First-principles data

* amorphous Nb₂O₅ network, reaction Nb-O + NH3 → Nb-NH2 + H-O of one molecule with one Nb-O bond, product of attack on Nb with 5 O ligands, at one bond of length 1.84 Å selected for a low TS, leaving O attached to 2 Nb at 132° relative to the bond: r2SCAN+rVV10 (remark: a learned potential made the glass; other bonds change too) atoms-in-molecules (AIM) charge on the Nb undergoing attack 2.80 e, Bader effective charge of the departing O atom -1.24 e, Bader charge of the nitrogen from the molecule -1.34 e, Bader charge of the transferred hydrogen 0.69 e